Calculated properties

Calculations on cubic GaLuNi4 (F-43m) with PBEsol yield a B_0 of 165 GPa.